DFT results

Ga3Sn (space group Cm) was studied in PBEsol, where its a equals 7.595 angstrom, its unit cell dimension b equals 5.121 angstrom and its c-axis length equals 4.467 angstrom.
The (010) surface of InGaSb2 (space group Cm) (8.7 Å film) was studied in PBE, where its surface energy σ equals 0.30 J/m².
Within revPBE, the (110) surface of AlN (space group F-43m) (10.8 Å film) is found to have an electron affinity (EA) of 2.79 eV. In the lab, AlN (phase not stated) shows an electron affinity of 1.9 eV (clean surface, approximate).
a (100)-oriented V3B4 surface (space group #71) (7.4 Å thick film) was studied in PBEsol, where its surface energy σ equals 4.15 J/m².
a (11-20)-oriented HfNbCN surface (space group #160) (4.8 Å thick film) was studied in PBE, where its surface energy σ equals 2.92 J/m².
Within PBE, Hf3Sn3N8 (space group #166) is found to have a V/N of 13.6 Å³ per atom.
Within r2SCAN, a (0001)-oriented α-quartz silicon(IV) oxide surface (space group #154) (7.3 Å thick film) is found to have a surface energy σ of 2.57 J/m². In the lab, SiO2 (quartz, P3121) shows a mean surface energy of 0.78 J/m² (powder).
3R-niobium(IV) sulfide was studied in LDA, where its DOS near EF (about ±0.2 eV) equals 0.931 states/eV per atom and its average Fermi velocity equals 2.338 10⁵ m/s.
Within rev-vdW-DF2, CsRbCd2Br6 (space group Fm-3m) is found to have an isotropic shear modulus μ (Hill approximation) of 13.60 GPa, a polycrystalline Young's modulus (Hill) of 35.16 GPa, a maximum zone-centre vibrational frequency of the computational cell of 182.0 cm⁻¹, a Poisson's ratio (Voigt–Reuss–Hill average) of 0.293, a longitudinal wave speed cL in a polycrystal of 3.209 km s⁻¹ and a polycrystalline shear wave velocity of 1.738 km s⁻¹.
As on the C site (As_{C}) (site 1 of 2) in CSi3 (space group #156) (1 of 8 replaced) was studied in GFN1-xTB (tight binding), where its DOS near EF (about ±0.4 eV) equals 0.129 states/eV per atom.
Within PBE, KNaH2SeS (space group #6) is found to have an electron effective mass of 0.37 m_e.
K4HfCS6 (space group #44) was studied in PBEsol, where its formation energy from the elements equals -0.96 eV/atom.